Computed values

zinc-blende GaP (F-43m); DFT (PBEsol); computed minimum direct band gap: 1.798 eV [experiment: smallest direct gap 2.89 eV (zincblende, 0 K)]
Ga$_{2}$TaAsO$_{8}$ (No. 65), (010)-plane biaxial strain: -3.6%; DFT (LDA); computed minimum direct band gap: 1.660 eV
BeHg$_{3}$TeS$_{3}$ (No. 160), -2.4% strain applied along the [1$\bar{1}$00] axis; DD-r²SCANH; computed minimum direct band gap: 1.301 eV
Cd$_{4}$Hg$_{2}$Se$_{4}$TeS (No. 8); DFT (r2SCAN); computed minimum direct band gap: 0.269 eV
Ga$_{7}$P$_{2}$As$_{3}$Sb$_{2}$ (No. 160); HISS; computed minimum direct band gap: 0.724 eV; hole conductivity effective mass (directional harmonic mean): 0.194 m_e
InScGe$_{2}$O$_{7}$ (No. 5); r²SCAN0; computed minimum direct band gap: 5.901 eV
PbSe (No. 166); BEEF-vdW (remark: doubtful: it relaxed to a cell whose proportions differ from the given one's by over 8%); computed minimum direct band gap: 0.318 eV [experiment: PbSe (rocksalt, Fm-3m): smallest direct gap 0.29 eV (300 K, direct)]
Na$_{5}$NCl$_{2}$ (No. 166); LC-ωPBE; computed minimum direct band gap: 5.339 eV
KNa$_{2}$Sb (No. 225), (001)-plane biaxial strain: -1.6%; HSE06@PBE; computed minimum direct band gap: 1.506 eV [experiment: KNa2Sb (cubic, Fm-3m): band gap 1.0 eV (p-type photocathode)]
Ga$_{3}$NAs$_{2}$ (No. 119), (001)-plane biaxial strain: +1.5%; hybrid DFT (HSE06); computed minimum direct band gap: 0.372 eV
Cd$_{3}$In$_{2}$GaAs$_{3}$S$_{3}$ (No. 8); LC-ωPBE; computed minimum direct band gap: 5.386 eV
Ca2AlTaO6 (Fm-3m); AM05; computed minimum direct band gap: 3.554 eV